(2×1)-reconstructed Si(100) surface with one Si–OH and one Si–H per dimer, all Si–OH on the same side of the row, C atom (in C2H4O; bonded to H, O and C, and to Si of the surface) of reacted MeCHO (inserted into a surface Si-Si bond), surface coverage 0.85 nm⁻² by PBEsol ΔSCF on r2SCAN+rVV10 geometries (remark: other products may be lower) -> EB(C 1s) (adsorbate-free surface E_vac = 0, calibrated to one experimental line) 290.23 eV
SiH3Br* dissociation into SiH3* and Br* on Si-terminated C54 TiSi2(111) with 17.6 Si adatoms per nm², 1.36 nm² surface supercell by optB88-vdW//rev-vdW-DF2 (remark: the same calculation in rev-vdW-DF2 missed its lab check on clean surfaces' barriers; the layer has a lower arrangement that the search missed; the surface itself rearranges; counts from the reactant's rearranged layer; the search may have missed a lower arrangement of the layer; the clean surface's value is doubtful; it binds differently on the clean surface) -> transition-state energy relative to that on the clean surface, both referenced to the gas phase 0.09 eV